Simulation summary

crystal & symmetry & case & theory & remark & result \\
\hline
orthorhombic W$_3$NbC$_4$ & Amm2, #38 & - & DFT (PBEsol) & - & formation energy -0.23 eV/atom \\
rhombohedral ReB$_3$ & R-3m, #166 & - & DFT (r2SCAN) & - & density of states within about 0.2 eV of the Fermi level 0.317 states/eV per atom \\
WGaS4 & C2/m & - & hybrid DFT (HSE06) & - & formation energy -0.49 eV/atom \\
tetragonal PtPd$_2$Cd & P4/mmm, #123 & - & DFT (PBEsol) & - & density of states within about 0.2 eV of the Fermi level 0.887 states/eV per atom; shear modulus (Hill average) 46.87 GPa; Young's modulus (Hill average) 129.7 GPa; elastic constant C11 226.0 GPa; elastic constant C12 156.3 GPa; elastic constant C13 174.4 GPa \\
Zr3MoPt2Si3 & Amm2 & - & DFT (PBEsol) & - & formation energy -1.06 eV/atom \\
rhombohedral In$_4$GaAs$_2$P$_3$ & R3m, #160 & - & DFT (r2SCAN) & - & mean electron effective mass 0.05 m_e \\
orthorhombic Mo$_2$CSi & Pmn2$_1$, #31 & - & optB88-vdW & - & density of states within about 0.2 eV of the Fermi level 0.590 states/eV per atom \\
NiSi & P4/nmm & - & SevenNet-l3i5 (machine-learned potential) & - & lowest optical phonon at the zone centre (negative if imaginary) 169.5 cm⁻¹ \\
Mo$_2$GaC MAX phase & - & biaxially strained by +2% in the (0001) plane, cell otherwise fixed & DFT (r2SCAN) & - & mean distance to the nearest neighbour 2.296 Å; shortest distance from Ga to its first shell of neighbours 2.789 Å; longest distance from Ga to its first shell of neighbours 3.116 Å \\
trigonal In$_5$GaP$_5$As & P3m1, #156 & - & DFT (PBEsol) & - & volume 24.9 Å³/atom \\
CsRbZn2Sb2 & P-3m1 & - & PET-OMat-S (machine-learned potential) & - & shear modulus (Hill average) 16.44 GPa; Young's modulus (Hill average) 39.73 GPa; elastic constant C11 67.60 GPa; elastic constant C12 17.39 GPa; elastic constant C13 5.12 GPa; elastic constant C33 31.87 GPa \\
tetragonal TaTiZnGa & I-4m2, #119 & - & MS1 & - & volume 15.4 Å³/atom \\
rhombohedral Rb$_5$CuSb$_2$ & R-3m, #166 & - & DFT (PBEsol) & - & formation energy -0.32 eV/atom \\
orthorhombic ZrRuAuZn & Pmmm, #47 & - & DFT (PBEsol) & - & phonon-limited resistivity at 300 K 21.5 μΩ cm \\
trigonal NiCu$_3$Ag$_2$ & P-3m1, #164 & - & r2SCAN+rVV10 & - & theoretical band gap 0.00 eV \\
hexagonal IrCuAl$_2$ & P-6m2, #187 & using the NiCuAl$_2$ cell parameters & DFT-LDA & - & density of states within about 0.2 eV of the Fermi level 0.484 states/eV per atom \\
monoclinic Ir$_3$RhCu & Cm, #8 & - & DFT (PBEsol) & - & volume 13.5 Å³/atom \\
LaHgHfAs3 & P21/m & - & HSE03 & - & theoretical band gap 0.00 eV \\
tetragonal BaLaHf$_2$O$_5$ & P4/mmm, #123 & - & DFT (PBEsol) & without LO-TO splitting & highest zone-center phonon frequency 540 cm-1 \\
hexagonal Zr$_6$Al$_2$P & P-62m, #189 & - & r2SCAN+D3(BJ) & - & formation energy -0.69 eV/atom \\
tetragonal HfNb$_2$Au & P4/mmm, #123 & - & r2SCAN+SOC & - & volume 18.7 Å³/atom \\
hexagonal MgNiP & P-6m2, #187 & - & SevenNet-0 (machine-learned potential) & - & shear modulus (Hill average) 30.32 GPa; Young's modulus (Hill average) 84.27 GPa; elastic constant C11 246.9 GPa; elastic constant C12 186.8 GPa; elastic constant C13 73.55 GPa; elastic constant C33 124.9 GPa \\
trigonal SrMg$_5$As$_4$ & P-3m1, #164 & - & DFT (r2SCAN) & - & density 3.671 g/cm³; mean distance to the nearest neighbour 2.720 Å; lattice constant a 4.335 Å; lattice constant c 14.15 Å; mean distance from the As site to its first shell of neighbours 2.735 Å \\
tetragonal BeOsGe & I4mm, #107 & - & DFT (PBEsol) & - & bulk modulus 232 GPa \\
AsF3 & Pna21 & at 4.5 GPa & r2SCAN+D3(BJ) & - & lowest optical phonon at the zone centre (negative if imaginary) 29.78 cm⁻¹ \\
Rb2PdF5 & P4/mmm & +2.4% biaxial strain in the (100) plane, other dimensions held & BLYP & - & density of states within about 0.2 eV of the Fermi level 0.075 states/eV per atom \\
tetragonal Cr$_4$Zn & I4/m, #87 & - & MACE-MPA-0 (machine-learned potential) & - & formation energy 0.16 eV/atom \\
tetragonal Au$_5$Pt$_3$ & P4/mmm, #123 & - & DFT-LDA & - & density of states within about 0.2 eV of the Fermi level 0.534 states/eV per atom \\
hexagonal HfNbCN & P-6m2, #187 & - & DFT (PBEsol) & - & lowest optical phonon at the zone centre (negative if imaginary) 100.3 cm⁻¹; resistivity from phonons at 300 K (in the basal plane) 28.43 μΩ cm; resistivity from phonons at 300 K (along c) 27.30 μΩ cm; electron-phonon coupling constant λ 0.237; electrons' mean free path at 300 K 12.03 nm \\
MgSnF6 & Fm-3m & - & DFT-LDA & - & Poisson's ratio (Hill average) 0.312; longitudinal speed of sound in a polycrystal 6.300 km/s; transverse speed of sound in a polycrystal 3.294 km/s; elastic Debye temperature 446.4 K \\
tetragonal Sc$_3$Co$_2$Ga & P4/mmm, #123 & - & DFT-LDA & - & net magnetic moment 0.00 μB/atom \\
CdPtSn2O6 & Cmmm & - & HISS & doubtful & theoretical smallest direct gap 2.587 eV \\